Computed values

At the r2SCAN + spin-orbit coupling level, p-type carriers in InSSe (space group #14) shows a highest power factor over relaxation time (300 K) of 9.0 ×10¹⁰ W/(m K² s), a highest power factor over relaxation time (600 K) of 23 ×10¹⁰ W/(m K² s) and a highest power factor over relaxation time (900 K) of 34 ×10¹⁰ W/(m K² s).